First-principles data

Within r2SCAN, one additional Cl atom incorporated in an amorphous Ta₄N₅ matrix (mean across simulation cells, at the energetically most favorable site) (remark: a most stable site has a host atom moved to another place, and a lower one may have been missed; a learned potential made the glass) is found to have a distance from Cl to the nearest host atom of 2.43 Å and a coordination number of Cl of 7.
Within r2SCAN, one additional Cl atom incorporated in an amorphous Ti₃₅Si₂₂N₄₃ matrix (mean across simulation cells, at the energetically most favorable site) (remark: a most stable site has a host atom moved to another place, and a lower one may have been missed; a learned potential made the glass) is found to have a distance from Cl to the nearest host atom of 2.42 Å and a coordination number of Cl of 6.